Computed values

HfTa6P4 (P-6m2, no. 187) by MACE-MPA-0 (machine-learned potential) -> ΔHf -0.8 eV/atom
LaC2 (C2/c, no. 15) by HSE06 -> mean density of states in a window of roughly ±0.2 eV centred on EF 0.245 states/eV per atom
Ca8Zn6CdIn (Cmmm, no. 65) by r2SCAN -> calculated band gap 0.0 eV
Hf2VNi3 (R-3m, no. 166) by r2SCAN+rVV10 (remark: doubtful: it includes the strain energy of another functional's geometry) -> ΔHf -0.3 eV/atom
NbMo2Se2Te4 (P3m1, no. 156) by HSE06 -> mean density of states in a window of roughly ±0.2 eV centred on EF 0.396 states/eV per atom
InPd6Te (P4/mmm), +2% uniaxial strain along [110], other dimensions held by optB88-vdW -> calculated band gap 0.0 eV
NbMn2Te6 (C2/m, no. 12) by HSE06 -> mean density of states in a window of roughly ±0.2 eV centred on EF 0.489 states/eV per atom, spin polarization near the Fermi level 19.72 %, highest spin moment of any atom 3.858 Bohr magnetons
Mn5B2 (C2/c), +3% uniaxial strain along [010] by PBEsol -> cell parameter a 11.14 angstrom, b 4.503 angstrom, unit-cell parameter c 5.169 angstrom, ρ 7.651 g/cm3, average nearest-neighbor distance 2.034 angstrom, d_min(Mn–first shell) 2.011 angstrom
HfPt2Se5Te (P3m1, no. 156), +1.5% biaxial strain in the (0001) plane by r2SCAN+rVV10 -> cell parameter a 3.815 angstrom, unit-cell parameter c 16.81 angstrom, ρ 8.550 g/cm3, average nearest-neighbor distance 2.599 angstrom, d_min(Hf–first shell) 2.661 angstrom, longest Hf–neighbour distance in the first coordination sphere 2.874 angstrom
Ti7Ni (Im-3m, no. 229) by BEEF-vdW -> Poisson's ratio (Voigt–Reuss–Hill average) 0.396, polycrystalline longitudinal elastic wave velocity vl 5.424 km s⁻¹, S-wave velocity of the polycrystalline material 2.254 km s⁻¹, ΘD (elastic) 300.3 K
Pd2AgSn (P4/mmm, no. 123) by WC -> ΔHf -0.3 eV/atom
BaPbF6 (R-3, no. 148) by MN15-L (remark: doubtful) -> reciprocal of the direction-averaged inverse hole effective mass 2.685 m_0